Simulation summary

With r2SCAN, we obtain for ZnO, layered hexagonal structure, planar layers (constrained) (lattice-matched in plane to wurtzite (0001), biaxially strained by -3%) (remark: not checked against measurements) a cell length a of 3.138 Å and a c of 5.165 Å. Calculations on rutile TiO2 with 1 Al for Ti and 1 interstitial H in 8 formula units (lowest arrangement found, (001) film at 0% biaxial strain, space group P1, the ideal rutile cell's axes a ≤ b) with r2SCAN+rVV10 (remark: not checked against measurements) yield an a-axis length of 4.521 Å, a unit-cell dimension b of 4.637 Å, a lattice constant c of 2.942 Å, a V/f.u. of 30.84 Å3 and a maximum deviation of the cell angles from 90° of 0.8 °. With r2SCAN+rVV10, we obtain for zincblende ZnO with 50% Ca cation substitution (fully relaxed, single Zn24Ca24O48 SQS) (remark: not checked against measurements) a cell length a of 4.841 Å. Calculations on Sc-doped layered hexagonal GaN (41.7% of cation sites, layers held flat) (Ga28Sc20N48 SQS supercell, one configuration, coherent with wurtzite (0001) at -3% biaxial strain) with r2SCAN (remark: not checked against measurements) yield a cell length a of 3.237 Å and a c of 5.353 Å.